When the adsorbed product of the step O-H* + Hf(NEtMe)4 → O-Hf(NEtMe)3* + HNEtMe on Si(100)-(2×1), with one OH and one H on each dimer, and every OH on the same side of the row (coverage 0.85 per nm²) is calculated with r2SCAN on r2SCAN+rVV10 geometries (remark: the product may have lower forms), the shift of the vacuum level by the adsorbate (relative to the adsorbate-free surface) is -0.49 eV. When reacted atomic O (turned into OH (with H from the slab, on Si)) on 4H-SiC(0001), with one H on each top Si atom (coverage 1.02 per nm²) is calculated with r2SCAN on r2SCAN+rVV10 geometries (remark: other products may be lower), the shift of the vacuum level by the adsorbate (relative to the adsorbate-free surface) is -0.11 eV. When intact adsorbed benzotriazole on amorphous SiO2 with 4.1 OH per nm² (coverage 0.69 per nm²) is calculated with r2SCAN on r2SCAN+rVV10 geometries (remark: one small patch, and a learned potential made the glass; the surface is metastable, as it has a lower form), the shift of the vacuum level by the adsorbate (relative to the adsorbate-free surface) is 0.33 eV. When reacted Ta(NMe2)5 (turned into C10H31N5Ta (with H from the slab, on Hf and O)) on hydroxylated (-111) surface of monoclinic HfO<sub>2</sub> with 2.3 terminal and 2.3 bridging OH groups per nm² (0.76 nm⁻² coverage) is calculated with r2SCAN on r2SCAN+rVV10 geometries (remark: other products may be lower), the shift of the vacuum level by the adsorbate (relative to the adsorbate-free surface) is -0.54 eV. When intact adsorbed MeOH on hydroxyl-terminated α-Al<sub>2</sub>O<sub>3</sub>(0001) at a bridging OH coverage of 15.3 nm⁻² (0.73 nm⁻² coverage) is calculated with r2SCAN on r2SCAN+rVV10 geometries, the shift of the vacuum level by the adsorbate (relative to the adsorbate-free surface) is 0.16 eV. We ran r2SCAN on r2SCAN+rVV10 geometries on reacted MoF6 (split into F5MoO (with O from the slab, on Ti) and F (on Ti)) on anatase TiO<sub>2</sub>(001) hydroxylated to 4.7 terminal OH groups/nm² (0.78 nm⁻² coverage) (remark: the real surface's full reconstruction is left out; other products may be lower) and found that its shift of the vacuum level by the adsorbate (relative to the adsorbate-free surface) is -0.13 eV. We ran r2SCAN on r2SCAN+rVV10 geometries on intact adsorbed AlCl3 on clean a-InGaZnO<sub>4</sub> slab (0.86 nm⁻² coverage) (remark: one small patch, and a learned potential made the glass) and found that its shift of the vacuum level by the adsorbate (relative to the adsorbate-free surface) is 0.39 eV. When the adsorbed product of the step O-H* + SiMe3(NMe2) → O-SiMe3* + HNMe2 on bixbyite-phase Y<sub>2</sub>O<sub>3</sub>(111) after hydroxylation, with 3.1 OH/nm² in bridging positions (0.52 nm⁻² coverage) is calculated with r2SCAN on r2SCAN+rVV10 geometries (remark: the product may have lower forms), the shift of the vacuum level by the adsorbate (relative to the adsorbate-free surface) is 0.08 eV. When intact adsorbed GaMe3 on β-Si<sub>3</sub>N<sub>4</sub> (0001) with surface densities of 6.0 nm⁻² for NH<sub>2</sub> and 6.0 nm⁻² for NH (0.67 nm⁻² coverage) is calculated with r2SCAN on r2SCAN+rVV10 geometries, the shift of the vacuum level by the adsorbate (relative to the adsorbate-free surface) is 0.88 eV. We ran r2SCAN on r2SCAN+rVV10 geometries on the adsorbed product of the step O-H* + MoO2Cl2 → O-MoO2Cl* + HCl on Si0.5Ge0.5(100), with OH on each dimer's Si and H on its Ge, on alternate sides of the row (coverage 0.82 per nm²) (remark: one random arrangement of the alloy; the product may have lower forms) and found that its shift of the vacuum level by the adsorbate (relative to the adsorbate-free surface) is 0.38 eV. When reacted XeF2 (split into Xe (with no bond to the surface) and 2 × F (on Zr)) on hydroxylated (-111) surface of monoclinic ZrO<sub>2</sub> with 4.5 bridging OH groups per nm² (0.75 nm⁻² coverage) is calculated with r2SCAN on r2SCAN+rVV10 geometries (remark: other products may be lower), the shift of the vacuum level by the adsorbate (relative to the adsorbate-free surface) is 0.57 eV. When reacted HF (split into F (on Mg) and H2O (with OH from the slab, with no bond to the surface)) on MgO(111) (hydroxylated, bridging OH: 13.1 nm⁻²) (1.09 nm⁻² coverage) is calculated with r2SCAN on r2SCAN+rVV10 geometries (remark: other products may be lower), the shift of the vacuum level by the adsorbate (relative to the adsorbate-free surface) is 0.48 eV. When reacted BCl3 (split into BCl2 (on N) and Cl (on Ga)) on GaN(10-10) (clean surface) (1.01 nm⁻² coverage) is calculated with r2SCAN on r2SCAN+rVV10 geometries (remark: other products may be lower), the shift of the vacuum level by the adsorbate (relative to the adsorbate-free surface) is 0.37 eV. When the adsorbed product of the step O-H* + ZnEt2 → O-ZnEt* + C2H6 on hydroxyl-terminated wurtzite ZnO(0001) with bridging OH at a surface density of 5.6 nm⁻² (0.92 nm⁻² coverage) is calculated with r2SCAN on r2SCAN+rVV10 geometries (remark: the slab has an unscreened polarization field; the product may have lower forms), the shift of the vacuum level by the adsorbate (relative to the adsorbate-free surface) is 0.77 eV. We ran r2SCAN on r2SCAN+rVV10 geometries on intact adsorbed MeOH on AlN(10-10) (clean surface) (1.08 nm⁻² coverage) (remark: at best metastable, as a reacted form is lower) and found that its shift of the vacuum level by the adsorbate (relative to the adsorbate-free surface) is -1.00 eV.